{"formula": "Ba2CaO3", "sg": "P-3m1", "case": "electrons", "xc": "HSE06 with spin–orbit coupling", "thermoelectric power at 300 K and a carrier density of 1e+18 cm⁻³ [μV K⁻¹]": -520, "thermoelectric power at 300 K and a carrier density of 1e+19 cm⁻³ [μV K⁻¹]": -324, "thermoelectric power at 300 K and a carrier density of 1e+20 cm⁻³ [μV K⁻¹]": -144, "thermoelectric power at 300 K and a carrier density of 1e+21 cm⁻³ [μV K⁻¹]": -37}
{"formula": "tetradymite-type Bi2Te2Se", "sg": "R-3m, #166", "xc": "r2SCAN+rVV10 and r2SCAN", "strongest infrared line wavenumber [cm⁻¹]": 73, "intensity of the strongest infrared line [km/mol]": 2060, "total infrared intensity [km/mol]": 2331, "frequency of the highest polar LO mode [cm⁻¹]": 158}
{"formula": "monoclinic GaAl2As3", "sg": "Cc, #9", "xc": "r2SCAN", "r2SCAN band gap at 300 K [eV]": 1.66}
{"formula": "rhombohedral Au3AsS3", "sg": "R3c, #161", "case": "evaluated at temperature T = 300 K", "xc": "r2SCAN", "lattice heat conductivity [W/mK]": 0.93, "phonon thermal conductivity of the isotopically pure crystal [W/mK]": 0.94, "lattice thermal conductivity of a polycrystal with 100 nm grains [W/mK]": 0.76, "phonon thermal diffusivity [mm²/s]": 0.55, "constant-volume volumetric heat capacity ρc_v [MJ/(m³ K)]": 1.71, "heat-capacity-weighted relative anharmonic linewidth (% of phonon frequency)": 1.4}
{"formula": "monoclinic sodium tetrafluoroantimonate (NaSbF4)", "sg": "P21/c, #14", "xc": "r2SCAN+rVV10", "lattice vibrational free energy at 50 K [meV atom⁻¹]": 44, "lattice vibrational free energy at 100 K [meV atom⁻¹]": 40, "lattice vibrational free energy at 200 K [meV atom⁻¹]": 24, "lattice vibrational free energy at 298 K [meV atom⁻¹]": -2, "lattice vibrational free energy at 600 K [meV atom⁻¹]": -120, "lattice vibrational free energy at 1000 K [meV atom⁻¹]": -336}
{"formula": "tetragonal manganese thiogallate (MnGa2S4)", "sg": "P-42m, #111", "xc": "r2SCAN", "frequency of the highest phonon mode [cm⁻¹]": 391, "zone-center wavenumber νLO of the highest longitudinal mode [cm⁻¹]": 389, "mean phonon frequency [cm⁻¹]": 224, "Debye characteristic temperature from the first moment of the phonon spectrum [K]": 429, "widest phononic band gap [cm⁻¹]": 20, "ZPE [meV atom⁻¹]": 41.6}
{"formula": "MoSi2-type Zr2Pd", "sg": "I4/mmm, #139", "xc": "r2SCAN", "remark": "without LO-TO splitting", "ω_max(Γ) [cm⁻¹]": 229}
{"formula": "SrScO(AsO4)", "sg": "C2/c", "case": "at 600 K", "xc": "r2SCAN", "κL along a [W/mK]": 1.8, "κL along b [W/mK]": 1.5, "lattice thermal conductivity along [001] [W/mK]": 1.7}